Calculations on CsKPb2As2 (cesium potassium lead arsenide) (P3m1) with PET-OMat-S+D3(BJ) (machine-learned potential) yield a single-crystal elastic constant C44 of 15.31 GPa, a Poisson's ratio (Hill) of 0.268, a speed of sound (longitudinal, polycrystalline) of 2.601 km s⁻¹, a polycrystalline transverse sound velocity of 1.466 km s⁻¹ and a θD from the mean sound velocity of 148.6 K.

With BEEF-vdW, we obtain for the Mn-Ni-Pd compound MnNi5Pd2 (I4/mmm) a DOS within ~0.2 eV of EF of 1.214 states/eV per atom, a spin polarisation near the Fermi level of -26.63 % and a maximum spin magnetic moment on a single atom of 3.266 μ_B.

With PET-OMat-S (machine-learned potential), we obtain for Ga2AlAs3 (gallium aluminum arsenide) (I-4m2) (-1.2% (001) biaxial strain) an energy difference ΔE with respect to the unstrained lattice of 2.197 meV/atom and a ⟨σ∥⟩ (tension positive) of -1.272 GPa.

With PBEsol, we obtain for the Sn-Ni-Au-In compound SnNi3Au3In3 (P3m1) a DOS within ~0.2 eV of EF of 0.477 states/eV per atom.

With HSE06, we obtain for the W-Rh-Ni compound WRhNi2 (P4/mmm) (using the TaRhNi2 cell parameters) a bulk modulus of 221 GPa.

With PBEsol, we obtain for Y6Al3O2 (yttrium aluminum oxide) (I4/mmm) (remark: without LO-TO splitting) a highest-frequency Γ mode without LO–TO splitting of 344 cm⁻¹.

Calculations on WPt2S3Se3 (Cm) with HSE06 yield a calculated E_gap of 0.00 eV.

With LDA, we obtain for AuCuBr6 (gold copper bromide) (R-3) (-2% (0001) biaxial strain) a calculated E_gap of 0.00 eV.

With r2SCAN, we obtain for PdCu2Te6 (palladium copper telluride) (P-31m) a formation energy of -0.11 eV per atom.

With SCAN+rVV10, we obtain for NpAl3 (Pm-3m) (+4.5% uniaxial strain along [110], other dimensions held) (remark: not the ground state) a DOS within ~0.2 eV of EF of 2.195 states/eV per atom, an average band velocity magnitude at EF of 1.212 10⁵ m/s, a spin polarisation near the Fermi level of 77.47 %, a maximum spin magnetic moment on a single atom of 3.860 μ_B, an energy difference ΔE with respect to the unstrained lattice of 19.51 meV/atom and a uniaxial stress σ (positive in tension) of 6.933 GPa. As measured, unstrained NpAl3 (AuCu3 type, Pm-3m) has an ordered moment of 1.2 μB (for Np, neutron diffraction or Mössbauer).

Calculations on HgCdS2 (mercury cadmium sulfide) (R3m) with r2SCAN yield a volume per atom of 25.8 Å3/atom.

Calculations on BeSiSb2 (Amm2) with r2SCAN yield a volume per atom of 24.7 Å3/atom.